Computed values

Q: What does r²SCAN give for a substitutional cadmium impurity at the zinc site (site 1 of 2) in MgO₅Zn₄ (#71) (substitution level 1/20)?
A: The substitution energy is 1.17 eV.

Q: What does r2SCAN-L give for a substitutional cadmium impurity at the gold site in AuY₂ (#62) (substitution level 1/8) (remark: doubtful: it includes the strain energy of another functional's geometry)?
A: The substitution energy is 1.32 eV.

Q: What does r2SCAN+SOC give for a substitutional hafnium impurity at the silver site in AgTi₂ (#139) (substitution level 1/9) (remark: doubtful: it includes the strain energy of another functional's geometry)?
A: The substitution energy is 0.99 eV.

Task: estimate the GGA-PBEsol result for a substitutional gallium impurity at the silicon site (site 2 of 2) in Si₄Ti₅ (#92) (substitution level 1/16).
Answer: substitution energy 0.89 eV